Computed values

Compound	Symmetry	Case	Theory	Remark	Result
α-alumina	-	oxygen-site silicon	DD-RSH-CAM	-	Si–O nearest-neighbour bond length for charge +6 1.75 Å; displacement of Si from the lattice site in charge state +6 1.96 Å; Si–O nearest-neighbour bond length for charge +4 1.61 Å; displacement of Si from the lattice site in charge state +4 1.22 Å; Si–O nearest-neighbour bond length for charge +3 1.67 Å; displacement of Si from the lattice site in charge state +3 1.15 Å
paratellurite (tellurium dioxide)	-	silicon interstitial	HSE	this charge state isn't settled	Si–O nearest-neighbour bond length for charge +4 1.62 Å; Si–O nearest-neighbour bond length for charge +3 1.62 Å; Si–O nearest-neighbour bond length for charge +2 1.61 Å; Si–O nearest-neighbour bond length for charge +1 1.61 Å
ordered Hf0.5Zr0.5O2	Cmmm	oxygen-site silicon, on the 4g site with 1 Hf + 2 Zr neighbours at a mean 2.10 Å	r²SCAN	-	Si–O nearest-neighbour bond length for charge +6 1.64 Å; displacement of Si from the lattice site in charge state +6 1.85 Å; Si–O nearest-neighbour bond length for charge +4 1.71 Å; displacement of Si from the lattice site in charge state +4 1.73 Å; Si–O nearest-neighbour bond length for charge 0 1.78 Å; displacement of Si from the lattice site in charge state 0 1.04 Å
monoclinic zirconia	P2_1/c	zirconium-site silicon	HSE	this charge state isn't settled	Si–O nearest-neighbour bond length for charge +4 1.68 Å; displacement of Si from the lattice site in charge state +4 0.58 Å; Si–O nearest-neighbour bond length for charge +2 1.65 Å; displacement of Si from the lattice site in charge state +2 0.21 Å; Si–O nearest-neighbour bond length for charge 0 1.64 Å; displacement of Si from the lattice site in charge state 0 0.55 Å
monoclinic hafnium oxide	-	oxygen-site silicon, on the 4e site with 3 Hf + 1 O neighbours at a mean 2.19 Å	r²SCAN	-	Si–O nearest-neighbour bond length for charge +6 1.67 Å; displacement of Si from the lattice site in charge state +6 1.87 Å; Si–O nearest-neighbour bond length for charge +4 1.67 Å; displacement of Si from the lattice site in charge state +4 1.36 Å; Si–O nearest-neighbour bond length for charge +2 1.73 Å; displacement of Si from the lattice site in charge state +2 1.34 Å
rutile titanium dioxide	P4_2/mnm	oxygen-site silicon	DD-RSH-CAM	this charge state isn't settled	Si–O nearest-neighbour bond length for charge +6 1.61 Å; displacement of Si from the lattice site in charge state +6 1.68 Å; Si–O nearest-neighbour bond length for charge +3 1.67 Å; displacement of Si from the lattice site in charge state +3 1.63 Å
hexagonal lanthanum oxide	P-3m1	oxygen-site silicon, on the 2d site with 4 La + 3 O neighbours at a mean 2.60 Å	DD-RSH-CAM	-	Si–O nearest-neighbour bond length for charge +6 1.61 Å; displacement of Si from the lattice site in charge state +6 0.79 Å; Si–O nearest-neighbour bond length for charge +5 1.61 Å; displacement of Si from the lattice site in charge state +5 0.80 Å; Si–O nearest-neighbour bond length for charge +4 1.68 Å; displacement of Si from the lattice site in charge state +4 0.78 Å
α-quartz germanium dioxide	-	germanium-site silicon	HSE	this charge state isn't settled	Si–O nearest-neighbour bond length for charge 0 1.62 Å; displacement of Si from the lattice site in charge state 0 0.03 Å
ceria (CeO2)	-	cerium-site silicon	r²SCAN	-	Si–O nearest-neighbour bond length for charge +4 1.65 Å; displacement of Si from the lattice site in charge state +4 0.48 Å; Si–O nearest-neighbour bond length for charge +3 1.66 Å; displacement of Si from the lattice site in charge state +3 0.79 Å; Si–O nearest-neighbour bond length for charge 0 1.64 Å; displacement of Si from the lattice site in charge state 0 0.92 Å
tetragonal rutile tin dioxide	-	tin-site silicon	HSE	-	Si–O nearest-neighbour bond length for charge +2 1.71 Å; displacement of Si from the lattice site in charge state +2 0.30 Å; Si–O nearest-neighbour bond length for charge +1 1.77 Å; displacement of Si from the lattice site in charge state +1 0.18 Å
β-gallium oxide	-	oxygen-site silicon, on the 4i site with 3 Ga neighbours at a mean 1.87 Å	DD-RSH-CAM	-	Si–O nearest-neighbour bond length for charge +4 1.64 Å; displacement of Si from the lattice site in charge state +4 2.48 Å; Si–O nearest-neighbour bond length for charge +2 1.68 Å; displacement of Si from the lattice site in charge state +2 1.78 Å; Si–O nearest-neighbour bond length for charge 0 1.77 Å; displacement of Si from the lattice site in charge state 0 0.66 Å
YAG garnet	-	oxygen-site silicon	DD-RSH-CAM	-	Si–O nearest-neighbour bond length for charge +6 1.63 Å; displacement of Si from the lattice site in charge state +6 2.41 Å; Si–O nearest-neighbour bond length for charge +4 1.67 Å; displacement of Si from the lattice site in charge state +4 1.62 Å; Si–O nearest-neighbour bond length for charge +2 1.68 Å; displacement of Si from the lattice site in charge state +2 1.38 Å